DFT results

* Al1 C2 Ga1 Mn6 (Fm3̄m): AM05 largest single-site spin moment (m_max) 1.386 μ_B
* Al2 As1 Sb1 (R3m): MACE-MPA-0 (machine-learned potential) volume 26.4 Å³/atom
* Al4 La1 Lu1 O12 Sc2 (C2/m): DFT-PBE E_form -3.15 eV/atom
* Hf2 S5 Te1 Zr1 (Cm): PBE+D3(BJ) mean interlayer spacing ⟨d⟩ 6.018 Å
* Cd1 Mg1 O3 Zn1 (Cm), point defect Ni_Zn, site fraction 1/6: hybrid DFT (HSE06) (remark: doubtful: the step to a band edge, which was taken from another method's bands, may not hold here) calculated largest energy gap near the Fermi level 1.161 eV, calculated electronic gap between occupied and empty levels 1.161 eV
* SiO₂ (silicon dioxide) (Pna2₁), (010)-oriented surface, film thickness 7.1 Å: PBE+D3 VBM depth below vacuum 8.11 eV [lab value: SiO2 (amorphous): ionisation energy 9.4 eV]
* Mg1 Zr1 (R3̄m), (112̄0)-oriented surface, film thickness 6.1 Å: DFT (r2SCAN) mean nearest-neighbour distance 2.937 Å, film thickness (nucleus to nucleus) 4.537 Å, minimum distance between any two atoms 2.864 Å
* Sb₂Se₃ (antimony triselenide) (Pnma), sheet, layer count 1: DFT (LDA) conduction band minimum below the vacuum level 4.51 eV [lab value: Sb2Se3 (Pnma): electron affinity 4.15 eV]
* MgO (Fm-3m), (110) surface, 17.9 Å film: DFT-PBEsol conduction band minimum below the vacuum level 2.49 eV [lab value: MgO (Fm-3m): electron affinity 1 eV]
* B1 C1 Nb2 Sc2 (Cm): DFT-PBE average DOS within approximately ±0.4 eV of the Fermi level 0.642 states/eV per atom
* nevskite (BiSe) (P-3m1), neutral Bi-on-Se antisite (site 3 of 3), 36-atom cell, Bi-rich: SevenNet-0+D3(BJ) (machine-learned potential) formation energy 0.38 eV
* orthorhombic copper germanium selenide (Imm2), (010)-oriented surface, film thickness 17.8 Å: DFT-PBE (remark: doubtful) average DOS within approximately ±0.2 eV of the Fermi level 0.160 states/eV per atom